First-principles data

bismuth monophosphide in Pnma, 0.5 GPa
functional: GGA-PBEsol
ΔH relative to C2/m: -3.98 meV atom⁻¹